formula; symmetry; case; functional; calculated excitation energy of the lowest bright exciton (using the G0W0 quasiparticle gap) [eV]
Cs3AlGe2O7; C2/c; -; the Bethe-Salpeter equation (on r²SCAN's bands, from G0W0's gap); 5.71
Si(OH)2F2; Pbca; -; the Bethe-Salpeter equation (on r²SCAN's bands, from G0W0's gap); 10.31
GeO2; P-31m; gap: G0W0; the Bethe-Salpeter equation (on r²SCAN's bands, from G0W0's gap); 6.01
Na3TaO4; C2/c; gap: G0W0; the Bethe-Salpeter equation (on r²SCAN's bands, from G0W0's gap); 5.80